Calculated properties

La2Ru2Ga2C, (100) film, film thickness ~13 Å, plane indexed on the ordered lattice | WC | theoretical band gap: 0.00 eV
HfCoSn [P-62c] | r2SCAN | density of states within about 0.4 eV of the Fermi level: 0.396 states/eV per atom
SnGeO3 [P2_1/c], sheet, number of layers: 2 | HSEsol+SOC | theoretical band gap: 3.05 eV
Fe2CoPtB2 [Fmm2], (110) surface plane, thickness t = 5.5 Å | HISS (remark: doubtful: the run may have ended in a false, metastable or unconverged electronic or spin state) | net moment: 1.24 μB/atom
CuAg3Ge2S6 [P1] | PET-OMAD-S (machine-learned potential) | shear modulus (Hill average): 17.29 GPa | Young's modulus (Hill average): 47.67 GPa | highest zone-centre vibration of the computed cell: 403.3 cm⁻¹ | energy of mixing from Cu2GeS3 and Ag2GeS3 in the Cc structure: 4.726 meV/atom | Poisson's ratio (Hill average): 0.378 | longitudinal speed of sound in a polycrystal: 4.251 km/s
HfTi2Al4 [I4/mmm], (101) surface, 4.1 Å film | PBEsol | density of states within about 0.2 eV of the Fermi level: 1.463 states/eV per atom
Ni2GaP [P2_1/c], (001) surface plane, thickness t = 7.8 Å | r2SCAN | surface energy: 1.84 J/m2
rock salt NbC | PBEsol | bulk modulus: 322 GPa; vs observed: bulk modulus = 300 GPa (ultrasonic)
Bi3S4 [R-3m], I incorporated on the S sublattice (3-fold site), 1 out of 16 | HSE06+D3(BJ) | density of states within about 0.4 eV of the Fermi level: 0.306 states/eV per atom
Ta2VSi2 [P4/mbm], (100) surface, 6.4 Å film | PBEsol | work function: 4.50 eV
Hf3Sn5B4N4 [Cm] | PET-OMat-S (machine-learned potential) (remark: doubtful: it relaxed to a cell whose proportions differ from the given one's by over 8%) | highest zone-centre vibration of the computed cell: 990.0 cm⁻¹
1T-NbTe2 [P-3m1], Pb substituting for Nb, 11.1% Pb | MS-B86bl (remark: doubtful: the cells may differ in a second way, such as a distortion that only some of them made, so their differences needn't come from the stated change) | density of states within about 0.4 eV of the Fermi level: 0.486 states/eV per atom
MgZnSiO4 [Pmc2_1], Ag incorporated on the Mg sublattice, 1 out of 4 | HSE06 | theoretical widest gap near the Fermi level: 2.408 eV | theoretical gap between filled and empty levels: 1.678 eV | net spin moment of the cell: 1 μB | largest spin moment on one atom: 0.469 μB
ZrNiInSe3 [Cmcm], neutral Zr vacancy, supercell size: 36 atoms | r2SCAN | mean outward shift of the defect site's first shell of neighbours: 0.051 Å | largest shift of a host atom: 0.690 Å
Na2SiTeO6 [R3], F incorporated on the O sublattice (4-fold site), 1 out of 24 | r2SCAN0 | theoretical gap between filled and empty levels: 2.861 eV | net spin moment of the cell: 1 μB | largest spin moment on one atom: 0.193 μB
ScZrSi [P4/nmm] | PBEsol | elastic constant C33: 221.3 GPa | elastic constant C44: 53.99 GPa | Poisson's ratio (Hill average): 0.299 | longitudinal speed of sound in a polycrystal: 5.879 km/s | transverse speed of sound in a polycrystal: 3.150 km/s | elastic Debye temperature: 387.2 K